At the MACE-MPA-0 (machine-learned potential) level, Ge2Te2S (Cmc21) shows a shear modulus (Hill average) of 10.77 GPa, a Young's modulus (Hill average) of 29.09 GPa, a Poisson's ratio (Hill average) of 0.351, a longitudinal speed of sound in a polycrystal of 2.937 km/s, a transverse speed of sound in a polycrystal of 1.409 km/s and an elastic Debye temperature of 158.2 K.
At the PET-OMat-S (machine-learned potential) level, the (010) face of Mg5Rh6Te (Cmmm, No. 65) (13.1 Å thick) shows a surface energy of 1.49 J/m2.
According to HSE12, the (11-20) face of BeCd3S2Te2 (R3m, No. 160) (8.4 Å thick) has a calculated smallest direct gap of 2.683 eV.
According to PBEsol, Rh_{Co} (next to 4 Ag, 5 Co and 3 Cu) in Co3AgCu2 (Cm, No. 8) (substituted fraction x = 1/18) has a density of states within about 0.4 eV of the Fermi level of 0.967 states/eV per atom, a spin polarisation near the Fermi level of -64.21 %, a net spin moment of the cell of 27.87 μB and a largest spin moment on one atom of 1.697 μB.
According to TM, the (010) face of SnSi6C (Cm, No. 8) (9.1 Å thick) (remark: doubtful: it includes the strain energy of another functional's geometry) has a surface energy of 1.06 J/m2.
According to rVV10, a sheet of Li2HfCl6 (R-3) (3 layers) has an ionization energy of 8.13 eV.
According to HSE06+D3, Pb substituting for Sn (site 3 of 3) in ZrSn3S8 (P3m1) (11.1% Pb) has a calculated widest gap near the Fermi level of 1.623 eV and a calculated gap between filled and empty levels of 1.623 eV.
According to N12, Va_{Mo}^0 in CaMo2Ge2C (P4/mmm, No. 123) (supercell size: 24 atoms) has a density of states within about 0.4 eV of the Fermi level of 0.560 states/eV per atom.
At the N12-SX level, Na2AgCl3 (I4/mmm, No. 139) shows a calculated smallest direct gap of 4.934 eV and a hole mass (harmonic mean over directions) of 0.718 m_e.
According to AM05, Va_{P}^0 in Al6PAs3Sb2 (P3m1, No. 156) (48-atom supercell, referenced to the pure elements) (remark: doubtful: it includes the strain energy of another functional's geometry) has a defect formation energy of 3.07 eV.
According to BEEF-vdW, Fe13Ga3 (Amm2, No. 38) has a net moment of 1.91 μB/atom.
At the r2SCAN+D3(BJ) level, F_{O} (site 3 of 3) in Ca3SiO5 (P63mc, No. 186) (substituted fraction x = 1/20) (remark: doubtful: it includes the strain energy of another functional's geometry) shows a substitution energy of 2.15 eV.
At the TM level, Sr2VNbO6 (C2/m, No. 12) shows a density of states within about 0.4 eV of the Fermi level of 0.308 states/eV per atom, a spin polarisation near the Fermi level of 60.36 % and a largest spin moment on one atom of 1.395 μB.
According to PET-OMat-S (machine-learned potential), Mn5Co (P-62m, No. 189) has a volume of 10.6 Å³/atom.
At the PET-OMAD-S (machine-learned potential) level, Ge substituting for Al (site 3 of 5) in Sr2MgAl7 (P-4m2) (1 in 28) shows a substitution energy of -0.16 eV.
According to GW (G₀W₀@r2SCAN), Na2TaNbO6 (R3, No. 146) has a calculated band gap of 4.39 eV.
At the PBEsol level, Se_{S} (next to 3 Cu and 1 Ge) in Cu2GeS3 (Imm2, No. 44) (substituted fraction x = 1/15) shows a density of states within about 0.4 eV of the Fermi level of 0.149 states/eV per atom.
According to HSE06, Ca6O5F (C2/m, No. 12) has a calculated band gap of 0.00 eV.
According to MGGAC, the (100) surface of RbO4Br (Pnma) (4.7 Å film) has an ionization energy of 8.18 eV.
According to RS-DDH, Sb substituting for P (3-fold site) in MgP2 (Cmce) (1 in 48) has a calculated widest gap near the Fermi level of 1.184 eV and a calculated gap between filled and empty levels of 1.184 eV.
According to OFR2, NbMoW2 (Imm2, No. 44) has a volume of 16.1 Å³/atom.
At the r2SCAN level, Cu substituting for Ni in BaCaNi2Si2 (P4mm) (1 in 8) shows a lattice constant a of 4.009 Å, a lattice constant c of 8.689 Å, a mean distance from the doped site to its 4 nearest neighbours of 2.344 Å and a change in volume per atom of 0.037 %.
At the MACE-MPA-0 (machine-learned potential) level, CaLa3In8 (R3m, No. 160) shows an elastic constant C44 of 23.03 GPa, a highest zone-centre vibration of the computed cell of 169.1 cm⁻¹, a Poisson's ratio (Hill average) of 0.268, a longitudinal speed of sound in a polycrystal of 3.303 km/s, a transverse speed of sound in a polycrystal of 1.860 km/s and an elastic Debye temperature of 203.8 K.
At the r2SCAN level, the (100) surface of Mg2CdZn2S5 (I-4m2) (5.9 Å film) shows an ionization energy of 6.15 eV.
According to SevenNet-l3i5 (machine-learned potential), SnGe3SSe3 (Pm, No. 6) (remark: doubtful: the cell is unstable against strain in DFT) has a shear modulus (Hill average) of 13.64 GPa, a Young's modulus (Hill average) of 35.88 GPa, a Poisson's ratio (Hill average) of 0.315, a longitudinal speed of sound in a polycrystal of 3.170 km/s, a transverse speed of sound in a polycrystal of 1.646 km/s and an elastic Debye temperature of 187.7 K.
According to PBEsol, the (11-20) face of InAsF6 (R-3, No. 148) (15.2 Å thick) has an ionization energy of 7.84 eV.
At the HSE06 level, the (10-10) surface of YbAuSb (P63mc) (4.0 Å film) (remark: doubtful) shows an electron affinity of 3.67 eV.
At the PBEsol level, Rh_{Mo}^0 in Mo2RhPt (P4/mmm, No. 123) (32-atom supercell, referenced to the pure elements) shows a defect formation energy of 0.26 eV.
At the PBEsol level, Au5Ga2Pb2 (C2/m) shows a density of states within about 0.4 eV of the Fermi level of 0.342 states/eV per atom, a shear modulus (Hill average) of 18.65 GPa, a Young's modulus (Hill average) of 52.18 GPa, a highest zone-centre vibration of the computed cell of 185.5 cm⁻¹, a Poisson's ratio (Hill average) of 0.399 and a longitudinal speed of sound in a polycrystal of 2.846 km/s.
At the LDA level, Va_{Ge}^0 in alpha-cristobalite GeO2 (supercell size: 24 atoms) shows a net spin moment of the cell of 4 μB and a largest spin moment on one atom of 0.991 μB.
At the PBEsol level, Mg2InSbO6 (R3, No. 146) shows an elastic constant C13 of 94.92 GPa, an elastic constant C33 of 248.3 GPa, an elastic constant C44 of 78.51 GPa and a Poisson's ratio (Hill average) of 0.281.
According to PBEsol, Cu substituting for Zn in V2Ir9Zn (P4/mmm) (1 in 4) has a density of states within about 0.4 eV of the Fermi level of 0.778 states/eV per atom.